Calculated properties

GaSb0.625As0.375–In0.6875Al0.125Ga0.1875As heterointerface, pseudomorphic on InP(001) | HSE06 + spin-orbit coupling | conduction band offset Ec(In0.6875Al0.125Ga0.1875As) − Ec(GaAs0.375Sb0.625): -0.467 eV | valence band offset Ev(GaAs0.375Sb0.625) − Ev(In0.6875Al0.125Ga0.1875As): 0.527 eV | calculated band gap Eg of GaSb0.625As0.375: 0.648 eV | calculated band gap Eg of In0.6875Al0.125Ga0.1875As: 0.708 eV
F-43m AlAs(110) on I-42d CuInSe2(110), fit 2 | r²SCAN+rVV10 with dielectric-dependent hybrid r²SCAN band edges (remark: this method missed its lab check) | valence band offset Ev(AlAs) − Ev(CuInSe2): -0.47 eV | conduction band offset Ec(AlAs) − Ec(CuInSe2): 0.99 eV